| crystal | space group | case | method | remark | substitutional energy [eV] |
|---|---|---|---|---|---|
| ordered In0.25Ga0.25Al0.5Sb0.25As0.75 | Pm, No. 6 | Sb-site Te, sublattice concentration 1/4 | PET-OMAD-S (machine-learned potential) | - | -0.51 |
| ZrTaC2 | R-3m | B substituting for C, 1 in 14 | RPBE | doubtful: it includes the strain energy of another functional's geometry | 0.44 |
| ordered Ge0.375Si0.625 | Pmm2, No. 25 | Ge-site Sn (site 1 of 3), sublattice concentration 1/12 | DFT (PBE) | doubtful: it includes the strain energy of another functional's geometry | 0.49 |
| cubic InN | - | In-site Pb, sublattice concentration 1/16 | DFT (PBEsol) | doubtful | 1.53 |
| Sr3HfTi2O9 | Cmmm | Bi substituting for Ti, 1 in 4 | DFT (PBEsol) | doubtful | 8.12 |
| ordered Si1.5Ge0.5C | I-4m2, No. 119 | Si-site Bi (next to 4 C), sublattice concentration 1/15 | PBE+D3 | - | 3.81 |
| TaNbO5 | Pm | F substituting for O (next to 2 Ta), 1 in 20 | r2SCAN+D3(BJ)-ATM | doubtful: it includes the strain energy of another functional's geometry | -0.61 |
| Nb2C | P-3m1 | P substituting for C, 1 in 9 | MACE-MPA-0 (machine-learned potential) | - | 0.88 |
| omega-phase Ti | - | Ta on a lattice site (11-fold site), sublattice concentration 1/36 | rev-vdW-DF2 | doubtful: it includes the strain energy of another functional's geometry | 0.36 |
| ordered Zr0.5Hf0.5O2 | P-4m2, No. 115 | Hf-site Ta, sublattice concentration 1/4 | r2SCAN meta-GGA | doubtful: it includes the strain energy of another functional's geometry | 3.82 |
| Mg3Sb2 | P-3m1, No. 164 | Mg-site Li (7-fold site), sublattice concentration 1/18 | PBE+D3 | doubtful: it includes the strain energy of another functional's geometry | -0.08 |
| TiTaAl2 | Cmmm, No. 65 | Ta-site Hf, sublattice concentration 1/9 | PET-MAD-S 1.6 (machine-learned potential) | - | -0.21 |
| ordered MoSe0.25S0.75Te | - | Mo-site Ta (next to 2 S, 1 Se and 3 Te) in a sheet, sublattice concentration 1/16 | PET-OMat-S (machine-learned potential) | - | -0.51 |
| Sn3S2Se4 | P3m1, No. 156 | Sn-site Nb (site 2 of 3), sublattice concentration 1/12 | DFT-LDA | doubtful: it includes the strain energy of another functional's geometry | -1.39 |
| ordered W0.5Mo0.5N | P6_3/mmc, No. 194 | Mo-site Ti, sublattice concentration 1/8 | PET-MAD-S 1.6 (machine-learned potential) | - | -3.03 |
| ordered Mg0.5Zn0.5Se | R-3m, No. 166 | Se-site P, sublattice concentration 1/26 | PET-OMat-S+D3(BJ) (machine-learned potential) | - | 1.74 |
| B2NAs | P-4m2 | S substituting for As, 1 in 8 | r2SCAN meta-GGA | doubtful: it includes the strain energy of another functional's geometry | 0.05 |
| ordered BaFe2S1.5Se1.5 | Amm2, No. 38 | Se-site Br (4-fold site), sublattice concentration 1/6 | MACE-MPA-0 (machine-learned potential) | - | 0.48 |
| WTi5C6 | P-1 | Cl substituting for C (next to 4 Ti and 2 W), 1 in 18 | DFT-LDA | - | 1.00 |
| ordered W0.5Mo0.5Si2 | P2_1/m, No. 11 | Si-site Ge (next to 2 Mo, 5 Si and 3 W), sublattice concentration 1/16 | revPBE | doubtful: it includes the strain energy of another functional's geometry | 0.70 |
| SiGe | Iba2 | Sn substituting for Ge, 1 in 16 | DFT-LDA | doubtful: it includes the strain energy of another functional's geometry | 0.27 |
| ZrNi2 | Fd-3m, No. 227 | Zr-site Na, sublattice concentration 1/8 | PET-OMAD-S (machine-learned potential) | - | 1.46 |
| GeSi7 | R3 | As substituting for Ge, 1 in 4 | PET-OMat-S (machine-learned potential) | - | -0.03 |
| rock-salt HfN | Fm-3m | C substituting for N, 1 in 16 | DFT (PBEsol) | - | 1.31 |
| Ba3SrS4 | Pm-3m | La substituting for Sr, 1 in 4 | rSCAN | doubtful: it includes the strain energy of another functional's geometry | 0.41 |
| ordered Sn0.5Ge0.5O2 | Cmmm, No. 65 | Ge-site Sb, sublattice concentration 1/4 | DFT-LDA | doubtful: it includes the strain energy of another functional's geometry | 1.61 |
| IrPtNi2Si4 | Pm, No. 6 | Ni-site Al (site 2 of 2), sublattice concentration 1/8 | MACE-MPA-0 (machine-learned potential) | - | 1.11 |
| ordered GeSb2Se0.5Te3.5 | P1, No. 1 | Sb-site Cd (site 3 of 4), sublattice concentration 1/8 | SevenNet-l3i5 (machine-learned potential) | doubtful: it includes the strain energy of another functional's geometry | -0.36 |
| HfSnO4 | Pmn2_1, No. 31 | Sn-site In, sublattice concentration 1/4 | DFT-LDA | - | 2.05 |
| Al4GeO8 | C2/m, No. 12 | Al-site Mg (6-fold site), sublattice concentration 1/8 | DFT (PBEsol) | - | 3.25 |
| Pb6SeTe5 | P-1, No. 2 | Te-site P (site 2 of 3), sublattice concentration 1/10 | PET-OMat-S (machine-learned potential) | - | 1.32 |
| Ir2NbVO8 | Pmmm, No. 47 | O-site F (next to 1 Ir and 2 Nb), sublattice concentration 1/16 | DFT (PBEsol) | - | 0.33 |